Mg2TeSe (R3m) by AMSET without the carriers' screening of phonons (r2SCAN's bands fitted to HSE06's, with spin-orbit coupling) -> share of polar phonons in the pure crystal's scattering of electrons at 600 K 96 %, ratio of the best axis's peak power factor with electrons at 600 K by AMSET to the worst axis's at that doping 1.0, peak power factor with electrons at 600 K by AMSET along the best axis 3.4 μW/(cm K²), conductivity with 10¹⁹ electrons per cm³ at 600 K by AMSET 76 S/cm, mobility with 10¹⁹ electrons per cm³ at 600 K by AMSET 47 cm²/(V s)